Crystal & System & Theory & Maximum Ir–C bond distance in the adsorbate [Å] \\
\hline
Ir(acac)(CO)$_{2}$ adsorbed on the Ir(211) surface & acac: acetylacetonate & rev-vdW-DF2 & 2.11 \\